amorphous indium gallium oxide (In:Ga = 1:1 in atomic ratio) with interstitial hydrogen, N = 180 atoms, sample 4 by HSE06 + transition-state theory with r²SCAN prefactors (remark: a learned potential made the glass; the activation energy is too high, to judge by measurements) → log10 D (cm²/s) at 100 °C, q = +1 -18.6, log10 D (cm²/s) at 200 °C, q = +1 -14.9, log10 D (cm²/s) at 300 °C, q = +1 -12.5, log10 D (cm²/s) at 400 °C, q = +1 -10.8
missing oxygen atom in amorphous In-Zn oxide with an In-to-Zn atomic ratio of 1:1, N = 162 atoms, sample 3 by DD-PBE0 + transition-state theory with r²SCAN prefactors (remark: a learned potential made the glass; not checked against measurements) → log10 D (cm²/s) at 100 °C, q = +2 -15.5, log10 D (cm²/s) at 200 °C, q = +2 -12.9, log10 D (cm²/s) at 300 °C, q = +2 -11.2, log10 D (cm²/s) at 400 °C, q = +2 -10.1
oxygen vacancy, amorphous InGaZnO$_{4}$, 3 K/ps cooling, N = 168 atoms, sample 4 by DD-PBE0 + transition-state theory with r²SCAN prefactors (remark: a learned potential made the glass; not checked against measurements) → log10 D (cm²/s) at 100 °C, q = +2 -29.4, log10 D (cm²/s) at 200 °C, q = +2 -23.1, log10 D (cm²/s) at 300 °C, q = +2 -19.0, log10 D (cm²/s) at 400 °C, q = +2 -16.2
amorphous indium gallium zinc oxide (In:Ga:Zn = 1:3:6 in atomic ratio) with interstitial hydrogen, N = 154 atoms, sample 7 by HSE06 (relaxed in HSE06) + transition-state theory with r²SCAN prefactors (remark: a learned potential made the glass; the activation energy is too high, to judge by measurements) → log10 D (cm²/s) at 100 °C, q = +1 -16.7, log10 D (cm²/s) at 200 °C, q = +1 -13.5, log10 D (cm²/s) at 300 °C, q = +1 -11.3, log10 D (cm²/s) at 400 °C, q = +1 -9.8